formula & functional & remark & intrinsic activation energy of the surface step, from the adsorbed reactant [eV] \\
\hline
CH3C(CH2)CHC(CH2)CH2(ads) → CH3C(CH)CHC(CH2)CH2(ads) + H(ads) on the Ru(10-15) surface & r²SCAN+rVV10//rev-vdW-DF2 & the same calculation in rev-vdW-DF2 missed its lab check & 0.81 \\
reaction Mo((CH3)3CN)2(CH3NCH2)(N(CH3)2)* → Mo((CH3)3CN)2(N(CH3)2)* + CH3NCH2* on Mo(110) & RPBE//rev-vdW-DF2 & the barrier may be too low, as DFT didn't follow the whole path & 0.69 \\